According to r²SCAN, the (110) TlLi surface (Pm-3m, no. 221) (7.2 Å film) (remark: doubtful) has a work function φ of 3.73 eV. At the r²SCAN level, the (001) surface of Ta2Cr (I4/mmm) (9.7 Å film) shows a work function φ of 4.17 eV. At the r²SCAN level, the (11-20) Sn2NiAuPd surface (P3m1, no. 156) (8.7 Å film) shows a work function φ of 4.61 eV. According to r²SCAN, the (110) Fe4TaHf3 surface (P4/mmm, no. 123) (6.5 Å film) has a work function φ of 4.47 eV. According to MS1, the (010) surface of HfTi2Sb (Cmcm) (10.0 Å film) has a work function φ of 3.25 eV. According to HSE06, the (001) ScBa2O4 surface (I4/mmm, no. 139) (19.8 Å film) has a work function φ of 4.76 eV. According to LDA, a (110)-cut slab of Cu2PdPt (about 8 Å thick) has a work function φ of 5.59 eV. According to LDA, the (110) AlCuIrTi surface (F-43m, no. 216) (10.7 Å film) has a work function φ of 4.58 eV. According to HSE12+SOC, the (001) surface of MgZrSb (P4/nmm) (14.7 Å film) (remark: doubtful) has a work function φ of 3.93 eV. At the BLYP level, the (101) InSc8S4 surface (I4/m, no. 87) (6.9 Å film) shows a work function φ of 2.24 eV. At the HSE06 level, the (001) surface of Co2PdNi6 (C2/m) (7.1 Å film) (remark: doubtful) shows a work function φ of 3.84 eV. According to vdW-DF2, the (001) surface of Pd5Se4 (P21/c) (10.8 Å film) has a work function φ of 5.50 eV. At the r2SCAN+SOC level, the (100) Rh2Ge surface (Pnma, no. 62) (8.1 Å film) shows a work function φ of 4.53 eV. According to PBEsol, the (11-20) Ag2AuPt surface (P-6m2, no. 187) (7.0 Å film) has a work function φ of 4.67 eV. At the rev-vdW-DF2 level, the (100) Sn4Au4Cu3In surface (C2/m, no. 12) (6.6 Å film) shows a work function φ of 4.43 eV. At the PBEsol level, the (100) Pd3PtMg2 surface (Cmmm, no. 65) (6.0 Å film) shows a work function φ of 4.63 eV. According to AM05, the (101) surface of VWSn (I4/mmm) (12.5 Å film) has a work function φ of 3.46 eV. According to r²SCAN, the (0001) Ga3Pt3Mg surface (R-3, no. 148) (11.5 Å film) has a work function φ of 3.76 eV. At the v2-sregTM level, a (110)-cut slab of Ni4CoFe5 (about 8 Å thick ({310} on the underlying tetragonal axes), with Pd for the outermost Fe) shows a work function φ of 4.43 eV. According to mBEEF, the (010) ZrInAgTe3 surface (P21/m, no. 11) (6.1 Å film) has a work function φ of 5.02 eV. At the BEEF-vdW level, the (001) VMo2O6 surface (P42/mnm, no. 136) (16.6 Å film) (remark: doubtful: the cell's symmetry or starting geometry may have kept it from a lower structure) shows a work function φ of 4.80 eV. According to r²SCAN, the (110) surface of Ta3In (P4/mmm) (9.6 Å film) has a work function φ of 4.82 eV. At the WC level, the (100) surface of CaRuCoSi2 (I-4m2) (12.0 Å film) shows a work function φ of 3.90 eV. At the PBEsol level, the (001) MoTiSi surface (Pnma, no. 62) (4.0 Å film) shows a work function φ of 4.63 eV.